| Formula | Theory | Remark | ΔE_seg (reference: same defect in bulk WSi₂, negative = segregation favored) [eV] |
|---|---|---|---|
| diffusion of the Si self-interstitial along the (112)[1-10] symmetric tilt grain boundary in C11b WSi2 | PBEsol | not checked against measurements | -4.51 |